Task: estimate the DFT (PBE) result for Sc2AlN3 (Immm).
Answer: bulk elastic modulus 208 GPa

Q: What does LDA+U give for the (110) ZnCdO2 surface (P4/mmm) (9.0 Å thin film) (remark: doubtful: it includes the strain energy of another functional's geometry)?
A: The E_surf is 0.62 J/m^2.

Task: estimate the HSE06@PBE result for Hf2ZrSe6 (C2/m).
Answer: computed energy band gap 0.96 eV

Task: estimate the DFT (PBE) result for the (110) surface of half-Heusler TiPtGe (F-43m) (8.4 Å film).
Answer: conduction band minimum below the vacuum level 4.14 eV

Task: estimate the PET-MAD-S 1.6 (machine-learned potential) result for the (100) zirconium silicon telluride surface (P4/nmm) (9.2 Å thin film).
Answer: E_surf 1.50 J/m^2

Task: estimate the DFT (PBE) result for the (110) calcium oxide surface (10.2 Å thin film).
Answer: E_surf 1.45 J/m^2
Experimentally, CaO (Fm-3m) has a mean surface energy of 1.31 J/m² (heat of solution).

Task: estimate the r²SCAN+rVV10 result for chromium trioxide (Ama2).
Answer: formation enthalpy -1.66 eV per atom
In experiments on CrO3 (Ama2), the formation enthalpy is -578 kJ/mol (298 K).

Q: What does DFT (LDA) give for a (10-10) slab of palladium (~9 Å thick, outermost Pd replaced by Ru)?
A: The electronic density of states near the Fermi level (within about 0.2 eV) is 1.857 states/eV per atom.

Task: estimate the PET-MAD-S 1.6 (machine-learned potential) result for CaMg3F8 (Pm-3m).
Answer: formation enthalpy -3.80 eV per atom

Task: estimate the DFT (PBEsol) result for the (010) titanium monosilicide surface (Cmmm) (10.3 Å thin film).
Answer: mean NN distance 2.616 angstrom, film thickness t from the outermost nuclear positions 8.357 angstrom and closest atom–atom distance 2.615 angstrom

Task: estimate the hybrid DFT (HSE06) result for the (11-20) Ge3SSeTe surface (P3m1) (7.9 Å thin film).
Answer: ionization energy 5.00 eV

Q: What does DFT (r2SCAN) give for the (001) lithium nickel oxide surface (I41/amd) (4.2 Å thin film)?
A: The work function Φ is 5.49 eV.

Q: What does HSE06@PBE give for a (11-20) slab of MgZn4S5 (slab thickness of about 8 Å, indexed in the ordered cell, S atoms nearest the surface replaced with Te)?
A: The computed Eg (direct) is 3.120 eV.

Task: estimate the DFT (r2SCAN) result for Mg6ZnCdS8 (P-1).
Answer: Cd–neighbour distance averaged over the 6 closest atoms 2.668 angstrom

Q: What does DFT (PBEsol) give for substitutional Si on the In site (Si_In) in indium antimonide (1 in every 16 substituted)?
A: The lattice parameter a is 6.507 angstrom, the average nearest-neighbor distance at the 4-coordinate dopant site is 2.642 angstrom and the ΔV_atom/V_atom is -0.858 %.

Q: What does DFT (PBE) give for the (010) GaAlSb2 surface (Cm) (11.0 Å thin film)?
A: The mean NN distance is 2.681 angstrom, the film thickness t from the outermost nuclear positions is 9.354 angstrom and the closest atom–atom distance is 2.660 angstrom.

Task: estimate the DFT (LDA) result for the (110) FePtGa2 surface (P4/mmm) (10.5 Å thin film) (remark: doubtful).
Answer: electronic density of states near the Fermi level (within about 0.2 eV) 0.713 states/eV per atom

Q: What does DFT (PBEsol) give for the (11-20) palladium(II) selenide surface (P63/mmc) (5.7 Å thin film)?
A: The electronic density of states near the Fermi level (within about 0.2 eV) is 0.518 states/eV per atom.

Task: estimate the PET-OMat-S (machine-learned potential) result for the (100) PdNiGe2 surface (Pmn21) (5.3 Å thin film).
Answer: E_surf 1.04 J/m^2

Q: What does DFT (LDA) give for MgZnSe2 (P63mc)?
A: The computed maximum gap around the Fermi energy is 1.269 eV and the computed HOMO-LUMO gap is 1.269 eV.

Task: estimate the DFT (PBE) result for the (010) TiTaAl4 surface (Amm2) (5.9 Å thin film).
Answer: electronic density of states near the Fermi level (within about 0.2 eV) 0.612 states/eV per atom

Task: estimate the PBE+D3(BJ) result for a neutral H interstitial in α-SnO (P4/nmm) (32-atom cell).
Answer: electronic density of states near the Fermi level (within about 0.4 eV) 0.074 states/eV per atom

Task: estimate the DFT (PBEsol) result for substitutional Bi on the Ta site (Bi_Ta) (3-fold site) in Ta3CN2 (Amm2) (with 16.7% bismuth).
Answer: electronic density of states near the Fermi level (within about 0.4 eV) 0.326 states/eV per atom

Q: What does PBE+D3(BJ) give for a two-dimensional (2D) nanosheet of arsenic telluride (C2/m) (3-layer)?
A: The energy of cleavage is 0.60 J/m^2.